Formula	Symmetry	System	Method	Remark	Result
alpha-Al₂O₃	R3̄c, rhombohedral	Ge-on-Al substitution (Ge_Al), net spin moment: 1 μB for charge -2, 0 μB for charge -3	DD-r2SCAN	one charge is never the lowest (negative U); one vibration describes it poorly; such values missed their lab check	Huang Rhys factor (charge -2, from the geometry of charge -3) 38; effective phonon energy (charge -2, along the -2/-3 configuration coordinate) 38 meV; Huang Rhys factor (charge -3, from the geometry of charge -2) 39; effective phonon energy (charge -3, along the -2/-3 configuration coordinate) 41 meV; emission width at 0 K (hole capture at charge -3) 0.61 eV
a single Ni adatom on Co(0001) under 1.5% of biaxial tension	-	-	RPBE	not checked against measurements	hopping diffusion barrier in the easiest direction 0.151 eV
a-SiO₂ with an areal Si-CH₃ density of 4.1 per nm²	-	one impact of a neutral 15 eV Ar atom, incident along the surface normal, impact point 0.1 Å from the centre of the widest gap among the topmost atoms, path 1.83 Å from O at 1.7 Å below the top and 1.53 Å from O at 2.5 Å below the top, substrate at 0 K, depths relative to the highest host atom, positive downward	r2SCAN molecular dynamics	one trajectory, not a mean; a learned potential made the glass	distance from the projectile to its nearest atom (at 1.3 fs) 3.36 Å; distance from the projectile to its nearest atom (at 8.8 fs) 2.95 Å; distance from the projectile to its nearest atom (at 16.3 fs) 2.64 Å; distance from the projectile to its nearest atom (at 23.8 fs) 2.44 Å; distance from the projectile to its nearest atom (at 32.8 fs) 2.16 Å; distance from the projectile to its nearest atom (at 41.8 fs) 2.14 Å
S-substituted Ge (Fd-3m, dopant site fraction 3.12%, dopant density 1.4×10²¹ cm⁻³)	-	periodically doped with neutral impurities, r2SCAN cell parameters from before doping	r2SCAN meta-GGA	not checked against measurements	calculated change in the band gap from the dopants' lattice strain alone -0.029 eV
the aqueous cleavage of the Ge-Si bond of GeH2(SiH3)-SiH3 (a cluster model of SiGe) by HF	-	no further explicit waters, etchant at 1 mol/L, direct path with no adduct	DLPNO-CCSD(T)/CBS//B3LYP-D4 plus ωB97M-V/SMD solvation	this method missed its lab check; ωB97M-V's barriers for Ge and SiGe are far above those from measured etch rates	Gibbs energy barrier at 25 °C (largest rise from the reactants or any minimum reached first) 210.1 kJ/mol; log10 of the Eyring rate per bond in s⁻¹ (25 °C, 1 mol/L of etchant) -24.0
water-induced Si–C bond rupture in a low-κ organosilicate modeled as a Si(OH)₃-CH₃ cluster in aqueous solution	-	2 additional explicit water molecules, pure water, direct pathway without an adduct	r2SCAN-D4/SMD//B3LYP-D4	this method missed its lab check	Gibbs energy barrier at 25 °C (largest rise from the reactants or any minimum reached first) 192.0 kJ/mol; log10 of the Eyring rate per bond in s⁻¹ (25 °C, in pure water) -20.8
gaseous IrCp(C2H4)2	-	name: (cyclopentadienyl)bis(ethylene)iridium	G0W0@ωB97X-D3(BJ)//ωB97X-D3(BJ)	not checked against measurements	binding energy of occupied level 13 (counted from the highest, with levels of like energy grouped) 14.4 eV; binding energy of occupied level 14 (counted from the highest, with levels of like energy grouped) 14.5 eV; binding energy of occupied level 15 (counted from the highest, with levels of like energy grouped) 15.8 eV; binding energy of occupied level 16 (counted from the highest, with levels of like energy grouped) 17.9 eV; binding energy of occupied level 17 (counted from the highest, with levels of like energy grouped) 18.3 eV; binding energy of occupied level 18 (counted from the highest, with levels of like energy grouped) 18.7 eV
amorphous In-Ga-Zn oxide (In:Ga:Zn = 1:2:1)	-	Ga atom (with a share of the trapped electrons; neighbours O at 1.87, 1.88 and 1.88 Å; nearest metal Ga at 2.40 Å; 2.48 Å from the defect) at an O vacancy holding one H (charge -1; as H on metal; the missing O was bonded to 1 In and 2 Ga; nearest metals Ga at 1.7 Å, Ga at 2.1 Å, Ga at 2.5 Å, In at 3.2 Å and In at 3.4 Å)	HSE06 on r2SCAN geometries	such values missed their lab check; a learned potential made the glass; metals trap two of the electrons, and in HSE06 such forms are almost never as stable as charge +1; includes a lasting rearrangement of the glass	quadrupole coupling C_Q of ⁷¹Ga -15.5 MHz; field-gradient asymmetry η 0.68